r²SCAN molecular dynamics run on clean Mo(100) surface after addition of 7.6 F/nm², recoil ejection of MoF from the surface, collective kick of the MoF unit (shared ligands in) along the surface normal, outward, 9 Mo–Mo, 1 Mo–F and 1 F–Mo bonds to the surface, Mo at −1.52 Å relative to the highest atom, 0.79 nm² cell, 0 K, one 8.575 eV trajectory finished: largest force drawing MoF back toward the surface = 5.85 eV/Å, increase in MoF height at maximum force F_max = 0.46 Å, θ of ejected MoF (from the normal, on clearing the surface) = 15 °, lateral kinetic energy of MoF as it clears the surface = 0.05 eV, rovibrational kinetic energy of MoF as it clears the surface = 0.03 eV, total kinetic energy of the slab atoms at the moment the MoF comes clear = 0.88 eV